Computed values

compound; system; theory; remark; log10 of the zero-point-corrected forward rate per second (at 125 °C); log10 of the zero-point-corrected forward rate per second (at 400 °C)
SiO₂ on Si₀.₅Ge₀.₅(001) coherently strained to Si; Si dangling bond (backed by two Si and one Ge, a centre of the Pb family) near the interface, 0.9 Å into the Si0.5Ge0.5 from interface 1, total charge 0, reaction: Si-H + H′2 → Si-H′ + HH′; r2SCAN + transition-state theory with a kT/h prefactor; "one path at one site in one model; the same calculation in HSE06 missed its lab check"; -18.0; -5.2